Calculated properties

Within RPBE, Nb₂AuAl₃ (P6₃/mmc, hexagonal) (remark: +1.99 eV on another face) is found to have a DFT-RPBE ΔΔE_ads(H − S) of 1.65 eV.
Within RPBE, SrPdSi (P2₁3, cubic) (remark: +1.42 eV on another face) is found to have a DFT-RPBE ΔΔE_ads(H − S) of 1.78 eV.
Within RPBE, Ca₃YPt₄ (I4/mmm, tetragonal) (remark: +1.90 eV on another face) is found to have a DFT-RPBE ΔΔE_ads(H − S) of 1.51 eV.
ErPd₂Si₂ (I4/mmm, tetragonal) was studied in RPBE (remark: +1.89 eV on another face), where its DFT-RPBE ΔΔE_ads(H − S) equals 1.03 eV.